Simulation summary

r2SCAN+rVV10 predicts that a free-standing (010) film of 6 cation layers cut from polar orthorhombic (Pca21) HfO2 (polar axis c, with 1 H2O taken up on each face per 26 Å² cell) (remark: not checked against measurements) has an energy relative to the bulk monoclinic (P21/c) phase and free H2O at 0 K of 326.7 meV per cation and an energy of the crystal that it was cut from relative to the bulk monoclinic (P21/c) phase of 44.8 meV per cation.
r2SCAN gives Cl substituting for Si at the Σ11 (113)[1$\bar{1}$0] symmetric tilt grain boundary in fluorite CoSi$_2$ (GB solute coverage = 1.07 atoms nm⁻²) a shortest Cl-Si distance of 2.22 Å, a shortest Cl-Co distance of 2.22 Å and an expansion normal to the boundary, relative to the clean one of 0.06 Å.
PBEsol predicts that scandium-doped wurtzite GaN (33.3% of cation sites) ((0001) epitaxial film, 0% biaxial strain, alloy modeled by one Ga$_{32}$Sc$_{16}$N$_{48}$ SQS) (remark: not checked against measurements) has a longitudinal sound speed along c at open circuit of 6.93 km/s.
RPBE//rev-vdW-DF2 predicts that the reaction Ru(CH3)Cp(CO)2* + O* → Ru(CH2)Cp(CO)2* + OH* on Ru(0001) (remark: this method puts whole depositions too far uphill) has a reaction energy (each species adsorbed separately) of 0.06 eV.
HSE06-D3(BJ)//r2SCAN+rVV10 with a CCSD(T) cluster correction predicts that the reaction Ga(CH3)3(g) + H* → Ga(CH3)2* + CH4(g) (exchange with a surface group; the two bonds swap partners) at a surface Si atom on H-covered Si(110) (1.25 nm² cell) (remark: not checked against measurements) has an adsorption energy before reaction (negative if bound) of -0.47 eV, a reaction energy (from the separated reactants to the separated products) of -0.85 eV, a reaction energy (from the separated reactants to the adsorbed products, before desorption) of -0.99 eV and a desorption energy of the gaseous product of 0.14 eV.
r2SCAN gives a Zn atom (neighbours O at 1.90, 1.96 and 1.99 Å; H at 1.63 Å; nearest metal Ga at 2.95 Å; 1.63 Å from the defect) at an O vacancy holding one H (charge +1; as H on metal; the missing O was bonded to 3 In and 1 Zn; nearest metals Zn at 1.8 Å, In at 2.2 Å, In at 2.3 Å, In at 2.5 Å and Zn at 3.0 Å) in amorphous InGaZnO$_4$ (remark: not checked against measurements; a learned potential made the glass; without the cell's charged background, about 0.2 eV higher per unit of positive charge; with the core hole its sign may differ) an initial-state Zn 1s binding-energy shift (relative to its element's mean in the defect-free film) of 0.98 eV and an initial-state Zn 1s binding-energy shift (relative to the same atom without the defect) of 0.75 eV.
PBEsol gives scandium-doped wurtzite AlN (16.7% of cation sites) ((0001) epitaxial film, +2% biaxial strain, alloy modeled by one Al$_{40}$Sc$_8$N$_{48}$ SQS) (remark: not checked against measurements) a lattice constant a of 3.251 Å and a lattice constant c of 4.894 Å.
r2SCAN predicts that an H interstitial at the Σ9 (221)/[1$\bar{1}$0] symmetric tilt GB in CsCl-type RuAl (energetically preferred site, 0.80 nm² of boundary area per solute atom) has a shortest H-Ru distance from the solute of 1.77 Å, a shortest H-Al distance from the solute of 2.00 Å, a Bader charge of the H solute of -0.37 e and a Voronoi volume of the H solute of 9.2 Å³.